Calculations on LaMgZn17 intermetallic (R3m, No. 160) with DFT-r2SCAN yield a ⟨q_Bader⟩(La) of 1.34 e, a ⟨q_Bader⟩(Mg) of 1.57 e and a ⟨q_Bader⟩(Zn) of -0.17 e.

With DFT-r2SCAN, we obtain for AgSiF6 (P-1) a mean Ag Bader volume of 15.2 Å3, a mean Si Bader volume of 2.3 Å3 and a mean F Bader volume of 13.2 Å3.

With DFT-r2SCAN, we obtain for Pd5Pt2Au intermetallic (C2/m, No. 12) an abs(m_spin) on Pd (SOC) of 0.05 Bohr magnetons, an abs(m_spin) on Pt (SOC) of 0.07 Bohr magnetons and a total spin moment (SOC included) of 0.39 μB per formula unit.

Calculations on the thallium indium fluoride TlInF4 (C2/c, No. 15) with DFT-r2SCAN yield a number of 5p electrons per indium atom in filled states of 0.6, an occupied In 5p band center relative to the valence band maximum of -4.24 eV, a number of 2p electrons per fluorine atom in filled states of 5.6 and an occupied F 2p band center relative to the valence band maximum of -3.19 eV.

Calculations on Cs2Rb5O2Br3 (I4/mmm, No. 139) with r2SCAN+rVV10 yield an absolute value of eQV_zz/h at the oxygen nucleus of 0.095 MHz and a highest-frequency O NQR line of 0.028 MHz.

Calculations on the bismuth palladium rhodium oxide Bi2Pd3RhO8 (P-1, No. 2) with DFT-r2SCAN yield a volume-normalised absorption cross-section of a small spherical particle in water over 400–700 nm of 8.1 μm²/μm³ and a volume-normalised absorption cross-section of a small spherical particle in water over 700–1350 nm of 6.8 μm²/μm³.

With DFT-r2SCAN, we obtain for Sc4GeAsSe2 (P2/m, No. 10) a real part of the dielectric function at 633 nm of 6.9 and an optical dielectric constant (imaginary part, 633 nm) of 12.

With r2SCAN+U, we obtain for the cesium lithium manganese oxide Cs2LiMnO4 (Cmc2_1, No. 36) a me* (DOS) of 12 m_e, a NC (300 K) of 1e+21 cm⁻³, a splitting between the lowest CB and the next like-spin CB of 0.03 eV, a hole effective mass mp* of 7.3 m_e, a DOS effective mass m*_DOS (holes) of 8.0 m_e and a valence band effective density of states Nv at 300 K of 5.7e+20 cm⁻³.